First-principles data

Compound; Case; Method; Remark; pre-reaction adsorption energy, negative for a bound state [eV]; Reaction energy ΔEr from the isolated reactants to the product [eV]
clean Si(100) surface in the p(2×2) buckled-dimer reconstruction; etch step CH3F(g) → CH3 (on 1 Si) + F (on 1 Si) (CH3F breaking its C-F bond), in-plane supercell area: 1.18 nm2; RPBE//r²SCAN+rVV10; not checked against measurements; 0.11; -3.09